Computed values

formula	case	functional	result
the intermediate in the aqueous cleavage of the Ge-Si bond of Ge(OH)3-SiH3 (a cluster model of SiGe) by HF with H3O⁺	3 further explicit waters, etchant at 1 mol/L, its parts already together, associative path; at this point: adduct	B3LYP-D4/C-PCM	Ge-Si distance (bond to the leaving group) 2.394 Å; Ge-F distance (new bond) 1.847 Å; angle between the new bond and the bond to the leaving group 97 degrees
IM2 in H2O-driven scission of the Ge–Si bond of the SiGe model cluster Ge(SiH3)(OH)F–SiH3 in water	3 further explicit waters, in pure water, associative path; at this point: with the bond broken and a new group on the center	B3LYP-D4/C-PCM	Ge-Si distance (bond to the leaving group) 4.153 Å